Q: What does PBE0-D3(BJ)/SMD//B3LYP-D4 give for the aqueous cleavage of the Si-N bond of Si(NH2)2(OH)-NH2 (a cluster model of silicon nitride) by acid hydrolysis with H3O⁺ (3 further explicit waters, etchant at 1 mol/L, associative path) (remark: this method missed its lab check; a structure keeps a stray imaginary mode)?
A: The free energy of intermediate 1 (adduct) at 25 °C with respect to the separated reactants is -26.5 kJ/mol.